compound; space group; case; method; result
Cd3TeS2; Fdd2, no. 43; tellurium-on-cadmium antisite defect (Te_Cd), 16b site (0.02, 0.08, 0.51), under growth conditions most favorable to the defect; r²SCAN+rVV10 with HSE06 band edges; "E_f(q = +2, E_F = E_VBM) 0.53 eV; E_f(q = +1, E_F = E_VBM) 0.90 eV; E_f(q = 0, E_F = E_VBM) 1.78 eV; E_f(q = -1, E_F = E_VBM) 3.16 eV; E_f(q = -2, E_F = E_VBM) 4.96 eV"
BaZn2(PO4)2; P2_1/c, no. 14; substitutional chlorine on the oxygen site (Cl_O), 4e Wyckoff site, (x, y, z) = (0.44, 0.65, 0.62); hybrid DFT (HSE06); "transition level (+/−) above E_v 3.94 eV; transition level (+/−) below E_c 2.17 eV"